According to DFT-LDA, a (010) slab of rubidium potassium chloride RbK2Cl3 (Immm, no. 71) (film thickness 6.4 Å) has a VBM depth below vacuum of 6.32 eV.
According to r2SCAN+D3(BJ)-ATM, a (100) slab of Ba4SbTe2Cl (I4/mmm, no. 139) (film thickness 13.7 Å) has a VBM depth below vacuum of 3.31 eV.
According to r2SCAN meta-GGA, the (110) surface of monoclinic ZrO2 (P21/c) (3.6 Å film) has a VBM depth below vacuum of 6.71 eV.
According to r2SCAN meta-GGA, a (11-20) slab of Ga2BP3 (P3m1, no. 156) (film thickness 3.6 Å) has a VBM depth below vacuum of 5.91 eV.
At the HSE06 hybrid DFT level, a (010) slab of calcium lanthanum hafnium oxide CaLa2HfO6 (P2_1/c, no. 14) (film thickness 6.0 Å) shows a VBM depth below vacuum of 5.93 eV.
At the r2SCAN meta-GGA level, the (11-20) surface of La2AsSb (P63/mmc) (11.0 Å film) shows a VBM depth below vacuum of 3.50 eV.
According to r2SCAN meta-GGA, a (001) slab of rhodium niobium oxide RhNbO4 (P2/c, no. 13) (film thickness 5.1 Å) has a VBM depth below vacuum of 5.93 eV.
At the HSE06 hybrid DFT level, a (010) slab of lanthanum yttrium oxide LaYO4 (Cm, no. 8) (film thickness 5.9 Å) shows a VBM depth below vacuum of 4.56 eV.
At the MS1 level, the (010) surface of Pb4Cd2S3Se3 (C2/m) (12.4 Å film) shows a VBM depth below vacuum of 4.66 eV.
At the optPBE-vdW level, an isolated sheet of VSe2 (vanadium diselenide) shows a VBM depth below vacuum of 5.62 eV.
At the TASK level, a (110) slab of CdSiSb2 (I-42d, no. 122) (film thickness 4.5 Å) shows a VBM depth below vacuum of 5.19 eV.
At the r2SCAN meta-GGA level, a (001) slab of pyrite-type GeN2 (film thickness 7.0 Å) shows a VBM depth below vacuum of 5.14 eV.